formula  symmetry  system  theory  remark  result
vanadium tungsten oxide V2WO8  P1  P1 order with 75% unlike pairs  DFT (r2SCAN)  -  hole mass (harmonic mean over directions) 2.032 m_e; energy relative to the Cm order with 20% unlike pairs 5.677 meV/atom
SeO2  C2/c  -  revTPSS  -  hole mass (harmonic mean over directions) 1.608 m_e
K4Na2AsBi  P-6m2  -  mTASK  -  hole mass (harmonic mean over directions) 0.939 m_e
Ba2CN2Cl2  C2/m  -  DFT (r2SCAN)  doubtful  hole mass (harmonic mean over directions) 5.896 m_e
sodium gold gallium fluoride Na2AuGaF6  C2/m  on the lattice of Ag2AuGaF6  DFT (PBEsol)  doubtful  hole mass (harmonic mean over directions) 4.289 m_e
Cs2PbTe2  Ibam  -2.4% biaxial strain in the (001) plane  DFT (r2SCAN)  doubtful  hole mass (harmonic mean over directions) 0.991 m_e
gallium bromide GaBr2  C2/m  at 6 GPa  SOGGA11  -  hole mass (harmonic mean over directions) 0.670 m_e; median energy of the optical transitions 6.638 eV
Sc2S2Se  R3m  -  rev-vdW-DF2  -  hole mass (harmonic mean over directions) 0.872 m_e; shear modulus (Hill average) 23.72 GPa; Young's modulus (Hill average) 59.08 GPa; elastic constant C11 114.1 GPa; elastic constant C12 27.92 GPa
KAuS2O8  P-1  -  DFT (PBEsol)  doubtful  hole mass (harmonic mean over directions) 2.792 m_e
SrMoTeO6  P312  on the lattice of SrMnTeO6  MS-PBEl  -  hole mass (harmonic mean over directions) 2.678 m_e
Li2YScTe4  P2/m  -  DFT (PBEsol)  -  hole mass (harmonic mean over directions) 0.298 m_e; shear modulus (Hill average) 23.59 GPa; Young's modulus (Hill average) 58.68 GPa; Poisson's ratio (Hill average) 0.243; longitudinal speed of sound in a polycrystal 3.655 km/s
C8H9IN2O3  P-1  -  rVV10  -  hole mass (harmonic mean over directions) 3.171 m_e
LaTaN2O  Fmmm  -  vdW-DF-cx  -  hole mass (harmonic mean over directions) 0.295 m_e
scandium gallium aluminum nitride Sc3GaAl3N7  R3m  +1% uniaxial strain along [1-100]  DFT (r2SCAN)  -  hole mass (harmonic mean over directions) 0.647 m_e; energy relative to the unstrained cell 1.094 meV/atom; uniaxial stress, positive in tension 3.747 GPa
CBrN  I4mm  -  optB88-vdW  doubtful  hole mass (harmonic mean over directions) 1.510 m_e
PbCd4Se5  Imm2  -  DFT (r2SCAN)  -  hole mass (harmonic mean over directions) 2.294 m_e
TeCl4  I41/amd  -  r2SCAN+D3(BJ)  doubtful  hole mass (harmonic mean over directions) 2.305 m_e
AgGaOS  P2_1/c  -  DFT (PBEsol)  -  hole mass (harmonic mean over directions) 0.994 m_e; median energy of the optical transitions 5.442 eV
AgTaO3  Pm-3m  -  mTASK  -  hole mass (harmonic mean over directions) 1.602 m_e
CsHI2  I4/mcm  -1.5% uniaxial strain along [100]  r2SCAN+SOC  -  hole mass (harmonic mean over directions) 0.802 m_e; energy relative to the unstrained cell 0.316 meV/atom; uniaxial stress, positive in tension -0.158 GPa
calcium aluminum sulfide CaAl2S4  I422  -1.6% uniaxial strain along [100]  TASK  doubtful  hole mass (harmonic mean over directions) 1.114 m_e
SnGeO3  P2_1/m  -  DFT (LDA)  -  hole mass (harmonic mean over directions) 1.407 m_e
potassium sodium lanthanum fluoride K2NaLaF6  I4/m  -0.75% biaxial strain in the (001) plane  DFT (PBEsol)  doubtful  hole mass (harmonic mean over directions) 3.676 m_e
tungsten oxide WO3  P2_1/c  -  DFT (PBEsol)  doubtful  hole mass (harmonic mean over directions) 2.195 m_e